With r²SCAN on r²SCAN+rVV10 geometries, we obtain for one Xe atom in amorphous SiBCN with 8% H (modelled as Si28B24N54C8H10) (remark: not checked against measurements; the glass is a bond-switching model; in some cells counted from a lower form of the glass, or what the saddle joins is unconfirmed, or a structure isn't fully relaxed, or the barrier is only a lower bound for its path, or one of the path's saddles is unconfirmed, so the barrier may be too low) an overall diffusion barrier along the optimal minimum-energy path (MEP) through the glass, referenced to the lowest-energy site (5-cell median) of 3.70 eV.
Calculations on one Kr atom in amorphous GeSe2 with PBE0-D3(BJ) on r²SCAN+rVV10 geometries (remark: not checked against measurements; a learned potential made the glass; in some cells counted from a lower form of the glass, or one of the path's saddles is unconfirmed, so the barrier may be too low) yield an overall diffusion barrier along the optimal minimum-energy path (MEP) through the glass, referenced to the lowest-energy site (5-cell median) of 1.07 eV.